Simulation summary

MACE-MPA-0 (machine-learned potential) predicts that Sn substituting for Ni in Ni in Fm-3m (1 in 27) has a substitution energy of -0.07 eV. r²SCAN gives the (001) Rh2Pt3 surface in No. 139 (9.7 Å thick layer) a mean NN distance of 2.698 Å, a film thickness t from the outermost nuclear positions of 7.568 Å and a separation of the closest pair of atoms of 2.688 Å. HSE gives Cs2HfCl4Br2 in No. 12 a unit-cell parameter a of 13.07 Å, a cell length b of 7.540 Å, a c-axis length of 6.419 Å, a mass per unit volume of 3.917 g cm⁻³, a mean NN distance of 2.779 Å and a ∠(a, c) of the conventional cell of 88.88 deg. r2SCAN+SOC gives the (11-20) surface of InAsF6 in R-3 (7.6 Å film) an E_vac − E_VBM of 7.95 eV. r²SCAN predicts that Ca3RuO6 in No. 148 has a maximum spin magnetic moment on a single atom of 1.306 μB. r2SCAN+D3(BJ) gives substitutional Sb on the S site (SbS) (site 1 of 2) in SrCa5S6 in No. 12 (1 of 18 replaced) a cell spin magnetic moment of 1 μB and a maximum spin magnetic moment on a single atom of 0.459 μB. HSE gives a neutral missing W atom (VW) in W2Ir9Pt in No. 123 (supercell size: 48 atoms) a DOS within ~0.4 eV of EF of 0.529 states/eV per atom. GGA-PBEsol gives Eu2CuAu3Ge4 in No. 21 a calculated energy band gap of 0.00 eV. HSE predicts that CsHgBiF6 in P312 has a V/N of 23.7 Å³ per atom. r²SCAN gives the (10-11) Ta2Mo5 surface in No. 166 (7.6 Å thick layer) a DOS within ~0.2 eV of EF of 0.855 states/eV per atom. DD-RSH-CAM gives MgZn3Sn2SO7 in No. 8 (short dopant–dopant distance) (remark: doubtful: the cells may differ in a second way, such as a distortion that only some of them made, so their differences needn't come from the stated change) a calculated largest spacing between adjacent energy levels near the Fermi level of 3.660 eV and a calculated energy of the lowest unoccupied state relative to the highest occupied state of 3.660 eV. LDA predicts that TaSn3TeS5Se2 in No. 6 (remark: doubtful: it includes the strain energy of another functional's geometry) has an E_form of -0.49 eV per atom.